First-principles data

| Crystal | Space group | Method | Result |
|---|---|---|---|
| Cd$_{2}$(HF$_{2}$)(PF$_{6}$)F$_{2}$ | P$\bar{1}$, triclinic | r2SCAN meta-GGA | E(VB) − E(VB−1) 0.04 eV |
| Sr$_{2}$LaYSe$_{4}$ | P2/m, monoclinic | r²SCAN+rVV10 | elastic stiffness constant C$_{46}$ 22.2 GPa |
| ZnInSn | P$\bar{1}$, triclinic | r2SCAN meta-GGA | spectral width of the hyperbolic regime 0.00 eV; ⟨ε$_{2}$^inter⟩ (800–2500 nm) 78 |
| Cs2RbCmF6 | Fm-3m | r2SCAN meta-GGA | Cm spin moment magnitude (with SOC) 6.16 μB; total spin moment (SOC included) 6.83 μB per formula unit |
| Fe$_{2}$CoPd$_{5}$ | Pbam, orthorhombic | r2SCAN meta-GGA | average net Bader charge per Fe atom 0.76 e; average net Bader charge per Co atom 0.32 e; average net Bader charge per Pd atom -0.37 e |
| Sr$_{2}$Ca$_{2}$Sb$_{2}$O | I4/mmm, tetragonal | r²SCAN+rVV10 | pressure coefficient of the band gap dE_g/dP -36.8 meV/GPa; calculated change in band gap per unit volumetric strain 1.87 eV; calculated V(∂E$_{g}$^dir/∂V) 1.98 eV; B 50.9 GPa |
| Na$_{4}$CeY$_{3}$S$_{8}$ | R$\bar{3}$m, rhombohedral | r2SCAN meta-GGA | volume 23.2 Å3/atom |
| Nb$_{3}$PoBr$_{7}$ | P3m1, trigonal | r²SCAN+rVV10 | energy above the ground-state hull 11 meV/atom; cohesive energy of the solid 4.04 eV per atom; volumetric mass density 5.65 g/cm^3; heat of formation with spin-orbit effects included -1.006 eV per atom |